## PtSnSe [P213, cubic]
GGA-PBE results
lattice constant a: 6.366 Å

## Ti4C3N [Pm-3m, cubic], S incorporated on the C sublattice (S_C), substitution level 1/12
GGA-PBEsol results
lattice constant a: 4.313 Å
mean distance from the doped site to its 6 nearest neighbours: 2.293 Å
change in volume per atom: 3.025 %

## HfTi3 [P4/mmm, tetragonal]
GGA-PBE results
lattice constant a: 2.999 Å
lattice constant c: 8.314 Å
density: 7.155 g/cm³
mean distance to the nearest neighbour: 2.924 Å
shortest distance between two atoms: 2.899 Å

## Ti2WNiSi4 [Pm, monoclinic]
GGA-PBEsol results
lattice constant a: 4.765 Å
lattice constant b: 3.548 Å
lattice constant c: 6.662 Å
density: 6.725 g/cm³
mean distance to the nearest neighbour: 2.370 Å
mean distance from W to its 6 nearest neighbours: 2.527 Å

## In6PAs5 [P3m1, trigonal]
r²SCAN results
lattice constant a: 4.296 Å
lattice constant c: 21.04 Å

## Sn2Si4C5Ge [Cm, monoclinic]
r²SCAN results
lattice constant a: 12.64 Å
lattice constant b: 3.342 Å
lattice constant c: 8.067 Å

## FeCoO4 [P2/m]
PBE+D3(BJ) results
lattice constant a: 4.802 Å
lattice constant b: 2.810 Å
lattice constant c: 4.862 Å
density: 4.801 g/cm³
mean distance to the nearest neighbour: 1.875 Å
β of the conventional cell: 109.5 °

## SnGe3 [P3m1]
r²SCAN results
lattice constant a: 4.162 Å
lattice constant c: 6.884 Å

## hexagonal-diamond Ge [P63/mmc, hexagonal], Al substitutional (Al_Ge), 3.12% Al doping, +2.4% biaxial strain in the (0001) plane
GGA-PBEsol results
lattice constant a: 4.102 Å
lattice constant c: 6.580 Å
mean distance from the doped site to its 4 nearest neighbours: 2.500 Å
change in volume per atom: 0.316 %

## Cu3PTe4 [I-42m, tetragonal], Zn incorporated on the Cu sublattice (Zn_Cu) (site 1 of 2), substitution level 1/12
r²SCAN results
lattice constant a: 5.961 Å
lattice constant c: 11.69 Å
mean distance from the doped site to its 4 nearest neighbours: 2.664 Å
change in volume per atom: 1.429 %

## GeSi9 [Cm, monoclinic]
GGA-PBEsol results
lattice constant a: 12.79 Å
lattice constant b: 3.859 Å
lattice constant c: 9.447 Å

## AgCu2AuSn2 [I4mm]
GGA-PBEsol results
lattice constant a: 4.109 Å
lattice constant c: 12.61 Å
density: 10.45 g/cm³
mean distance to the nearest neighbour: 2.669 Å
shortest distance between two atoms: 2.627 Å

## KMgScN2 [P-4m2, tetragonal]
GGA-PBEsol results
lattice constant a: 3.898 Å
lattice constant c: 6.204 Å

## GeSiCSn [R3m]
GGA-PBEsol results
lattice constant a: 3.728 Å
lattice constant c: 18.39 Å
density: 5.209 g/cm³
mean distance to the nearest neighbour: 2.097 Å
shortest distance between two atoms: 1.893 Å

## InGa3Se3S [P3m1, trigonal], Cd incorporated on the Ga sublattice (Cd_Ga) (site 1 of 3), 3.7% Cd substitution
PBE+D3(BJ) results
lattice constant a: 3.807 Å
lattice constant c: 15.81 Å
mean distance from the doped site to its 4 nearest neighbours: 2.612 Å
change in volume per atom: 0.108 %

## SiCO4 [C2221, orthorhombic], N incorporated on the O sublattice (N_O) (site 1 of 2), 12.5% N substitution
GGA-PBE results
lattice constant a: 6.424 Å
lattice constant b: 6.406 Å
lattice constant c: 6.254 Å
mean distance from the doped site to its nearest neighbour: 1.419 Å
change in volume per atom: 1.305 %

## In3GaP4 [P-43m, cubic], Te incorporated on the P sublattice (Te_P), 6.25% Te substitution
r²SCAN results
lattice constant a: 5.850 Å
mean distance from the doped site to its 4 nearest neighbours: 2.825 Å
change in volume per atom: 3.081 %

## AlNbTe4 [P2/m]
PBE+D3(BJ) results
lattice constant a: 6.293 Å
lattice constant b: 3.676 Å
lattice constant c: 6.877 Å
density: 6.581 g/cm³
mean distance to the nearest neighbour: 2.756 Å
β of the conventional cell: 90.89 °

## AuPS4 [I-4, tetragonal]
GGA-PBE results
lattice constant a: 6.575 Å
lattice constant c: 6.661 Å
density: 4.109 g/cm³
mean distance to the nearest neighbour: 2.127 Å
shortest distance between two atoms: 2.070 Å

## Si [Cmcm]
GGA-PBEsol results
lattice constant a: 3.827 Å
lattice constant b: 6.623 Å
lattice constant c: 6.324 Å
density: 2.328 g/cm³
mean distance to the nearest neighbour: 2.348 Å
mean distance from Si to its 4 nearest neighbours: 2.352 Å
experimental value: Si (phase not stated): density 2.33 g/cm³ (77 K)

## HfZrS3Te [P3m1, trigonal], Ta incorporated on the Hf sublattice (Ta_Hf), substitution level 1/4
r2SCAN+D3(BJ) results
lattice constant a: 3.674 Å
lattice constant c: 12.29 Å
mean distance from the doped site to its 6 nearest neighbours: 2.503 Å
change in volume per atom: -1.942 %

## CdCl2, isolated sheet
r²SCAN results
lattice constant a: 3.850 Å
height between the outermost atoms: 2.888 Å

## Sn2Ge2SSe3 [Pm, monoclinic], As incorporated on the Se sublattice (As_Se) (site 1 of 3), 16.7% As substitution
r2SCAN+rVV10 results
lattice constant a: 4.398 Å
lattice constant b: 3.905 Å
lattice constant c: 11.39 Å
mean distance from the doped site to its 3 nearest neighbours: 2.801 Å
change in volume per atom: -1.970 %

## HfZr2CN2 [P3m1, trigonal]
r²SCAN results
lattice constant a: 3.258 Å
lattice constant c: 7.974 Å